Simulation summary

formula	symmetry	system	method	remark	formation energy per atom [eV atom⁻¹]	measured
Mo2VTiN2	Amm2	-	r2SCAN	-	-0.8	-
TiFeCoGe	F-43m	-	MACE-MPA-0 (machine-learned potential)	-	-0.5	-
Sc2Re2BC2	P1	-	rVV10	doubtful: it includes the strain energy of another functional's geometry	-0.4	-
ZnCdMgSe2S	P1	50% unlike-species pairs, P1 ordering	r2SCAN	-	-1.0	-
HfTi2S4Se2	Cm	-	r2SCAN+D3(BJ)	-	-1.6	-
As4Te3	R-3m	-	r2SCAN+D4	doubtful: it includes the strain energy of another functional's geometry	0.0	-
AlNiRu2	P4/mmm	-	r2SCAN	-	-0.3	-
Sr3Mg3SeTeS4	C2	-	HSE06	-	-1.7	-
VHfSeTe3	Pm	-	r2SCAN+rVV10	-	-0.8	-
Zr2LaAg3	P4/mmm	-	PBEsol	-	-0.1	-
Sn3AuPd12	P4/mmm	-	r2SCAN	-	-0.4	-
Ag2Zn3Al3	R32	-	PBEsol	-	0.0	-
ZnCa3O4	Amm2	-	r2SCAN	doubtful: two programs disagree under PBEsol	-2.6	-
Sn3TaSe6Te2	P-6m2	-	HSE06+D3(BJ)	doubtful: it includes the strain energy of another functional's geometry	-0.2	-
NiMg2O4	Cmmm	-	PBEsol	-	-2.0	-
Al2Sr3O6	R-3c	-	r2SCAN	-	-3.0	Al2Sr3O6 (Pa-3): formation enthalpy -844.79 kcal/mol (298 K)
Ta2PtTe6	C2/m	-	r2SCAN+D3(BJ)	-	-0.4	-
CrNbSi3C5	P3m1	-	PBEsol	-	0.0	-
CaRuN3	Cmcm	-	r2SCAN	doubtful	-0.3	-
LaCu2As2	P-3m1	-	PBEsol	-	-0.6	-
PdRhV2	P4/mmm	-	r2SCAN	-	-0.3	-
Ni7PdPtRu3	Fmmm	-	PBEsol	-	0.1	-
Ga5Ni2Sr	Immm	-	PBEsol	-	-0.5	-
AlNi2Mg2	Immm	-	r2SCAN	-	-0.3	-